Calculated properties

Si(111) with one H on each top Si atom, etch step (*Si)GeI3 + HF(g) → *SiH + GeI3F(g) (HF breaking the last Ge-Si back bond), lateral cell area of 1.15 nm² by transition-state theory on HSE06-D3(BJ)//r2SCAN+rVV10 with a CCSD(T) cluster correction (remark: r2SCAN+rVV10 missed its lab check on barriers) -> base-10 logarithm of the forward rate per unoccupied site in s⁻¹, from the gas at 1 Torr, 25 °C -39.8, base-10 logarithm of the forward rate per unoccupied site in s⁻¹, from the gas at 1 Torr, 250 °C -21.5, base-10 logarithm of the forward rate per unoccupied site in s⁻¹, from the gas at 1 Torr, 600 °C -11.6, log10 of the rate constant (s⁻¹) from the adsorbed state at 25 °C -33.6, log10 of the rate constant (s⁻¹) from the adsorbed state at 250 °C -14.2